{"compound": "CeB3C3", "space_group": "R3m", "method": "PBEsol", "calculated energy gap [eV]": 0.00}